Cr2Se3 (C2/m): calculated and measured properties

Density
- calculated, DFT-r2SCAN: 5.66 g/cm³
- calculated, r²SCAN+rVV10: 5.55 g/cm³
- measured: 5.84 g/cm³ (M (monoclinic, I2/m), X-ray density)
- measured: 5.8 g/cm³ (M (monoclinic, I2/m))